Computed values

Crystal	Symmetry	Case	Functional	Calculated E_g [eV]
monoclinic Ag2 Se1 Te2	C2/m	+2.4% [100]/[010] shear strain	HSE06	0.00